DFT (PBEsol) run on Ta2GaC [R3m] finished: formation enthalpy = -0.59 eV/atom
vdW-DF3-opt1 run on Ba3La [P-6m2], on the lattice of Ba3Sr finished: electronic density of states near the Fermi level (within about 0.2 eV) = 1.598 states/eV per atom
PET-OMAD-S (machine-learned potential) run on trigonal CaMg2Bi2 [P-3m1], +0.75% (0001) biaxial strain finished: strain energy = 0.824 meV/atom, mean biaxial stress (tension positive) = 0.582 GPa
PET-MAD-S 1.6 (machine-learned potential) run on BaCd2AuZn [I4mm] finished: formation enthalpy = -0.44 eV/atom
SevenNet-l3i5 (machine-learned potential) run on NaAgCdPbO4 [I-4] finished: atomic volume = 17.6 Å3/atom
MACE-MPA-0 (machine-learned potential) run on monoclinic K2SrZn2S4 [C2/m] finished: compression modulus = 22 GPa
DD-r2SCANH run on cubic RhAsS [P2_13] finished: theoretical energy gap = 1.75 eV [lab value: RhAsS (phase not stated): band gap = 1.2 eV]
DFT (PBEsol) run on BaRuIn3 [Pm-3m] finished: atomic volume = 27.2 Å3/atom